Simulation summary

According to GFN1-xTB (tight binding), trigonal ordered Sn₀.₂₅Si₀.₅Ge₀.₂₅ (P3m1, #156) has a mean atomic volume of 25.1 Å^3/atom.
According to LDA, a (001)-oriented film of CuNi₃Sn₂ (~13 Å slab cut parallel to the {001} planes of the tetragonal parent structure) has a workfunction of 4.60 eV.
At the SevenNet-l3i5 (machine-learned potential) level, a neutral vacant oxygen site (site 4 of 4) in monoclinic ordered Ge₀.₇₅Si₀.₂₅O₂ (P2/m, #10) (48-atom cell, μ_i = μ_i(pure element)) shows a defect formation energy of 4.10 eV.
At the GFN1-xTB (tight binding) level, monoclinic AlGa₃P₂As₂ (Pm, #6) shows a polycrystalline shear modulus in the Voigt-Reuss-Hill approximation of 33.36 GPa, a Young's modulus E in the Hill approximation of 84.73 GPa, a mixing energy relative to Al₂PAs and Ga₂PAs in the Pmn21 structure of -26.86 meV/atom, a ν_H of 0.270, a Vickers hardness (empirical model) of 5.038 GPa and a v_L (polycrystal) of 5.087 km s⁻¹.
According to PW91, orthorhombic ordered Ta₀.₅Nb₀.₅N (Imm2, #44) has a DOS within ~0.4 eV of E_F of 0.093 states/eV per atom.
According to MACE-MPA-0 (machine-learned potential), the (001) surface of IrPt4 (I4/m) (5.9 Å film) has a surface energy per unit area of 2.03 J m⁻².
At the LDA level, a (100)-oriented monoclinic Tl₂PbSnTe₄ surface (C2/m, #12) (film 22.2 angstroms in thickness) (remark: doubtful: it includes the strain energy of another functional's geometry) shows a surface energy per unit area of 0.39 J m⁻².
According to r2SCAN, a (11-20)-oriented film of ordered InP₀.₅Sb₀.₅ (around 8 Å in thickness, indices relative to the ordered structure's axes, outermost P exchanged for N) has a calculated E_gap of 0.00 eV.